Computed values

Calculations on La3Cu2Sn4 (C2/m) (-1% biaxial strain in the (100) plane) with DFT (PBEsol) yield a volume of 25 Å³/atom.
With DFT (r2SCAN), we obtain for Y4Zn3Ga (R-3m) (at 3 GPa) a density of states within about 0.2 eV of the Fermi level of 0.778 states/eV per atom.
Calculations on Fe7InCN (P4/nmm, No. 129) with SCAN+rVV10 (remark: doubtful: it includes the strain energy of another functional's geometry) yield a formation energy of 0.0 eV/atom.
With DFT (PBEsol), we obtain for Cd2InSn (P2_1/m, No. 11) a density of states within about 0.4 eV of the Fermi level of 0.430 states/eV per atom and a highest zone-centre vibration of the computed cell of 133.3 cm⁻¹.
With rev-vdW-DF2, we obtain for TiSSe (Cm, No. 8) a density of states within about 0.2 eV of the Fermi level of 0.498 states/eV per atom.
With DFT (PBEsol), we obtain for SrCaFeGeO6 (P42/mmc) a density of states within about 0.4 eV of the Fermi level of 0.285 states/eV per atom, a largest spin moment on one atom of 2.991 μB and an energy relative to the F-43m order of -10.90 meV/atom.
Calculations on MoPdS4 (P2_1/c, No. 14) with SevenNet-0 (machine-learned potential) yield a volume of 17 Å³/atom.
Calculations on La2WO6 (C2/m, No. 12) with DFT (PBEsol) yield a mean distance from the La site to its first shell of neighbours of 2.506 Å.
With r²SCAN+D3(BJ), we obtain for Ta5Bi (Cmmm, No. 65) (remark: doubtful: it includes the strain energy of another functional's geometry) a formation energy of 0.1 eV/atom.
With HSE06+D3(BJ), we obtain for WMo2SnSe8 (P3m1, No. 156) a formation energy of -0.5 eV/atom.
With GAM, we obtain for Lu3Co2Zn (P4/mmm, No. 123) a formation energy of -0.1 eV/atom.
With DFT (PBEsol), we obtain for Cr2Pd3Pt3 (Fmmm, No. 69) (alternating spin-up and spin-down (100) planes) a density of states within about 0.4 eV of the Fermi level of 1.305 states/eV per atom and a largest spin moment on one atom of 2.720 μB.
With DFT (r2SCAN), we obtain for In4B3P3As4 (R3m, No. 160) (4.5 GPa) a density of states within about 0.4 eV of the Fermi level of 0.079 states/eV per atom.
With hybrid DFT (HSE06), we obtain for Co2In (P6_3/mmc, No. 194) (remark: doubtful: the run may have ended in a false, metastable or unconverged electronic or spin state) a density of states within about 0.2 eV of the Fermi level of 0.263 states/eV per atom, a spin polarisation near the Fermi level of -35.85 % and a largest spin moment on one atom of 2.077 μB.
With BEEF-vdW, we obtain for Pd2Cd (C2/m, No. 12) (keeping the Pd2In lattice) a computed band gap of 0.0 eV.
With r²SCAN+SOC, we obtain for Rh3Cu2 (R-3m) a volume of 13 Å³/atom.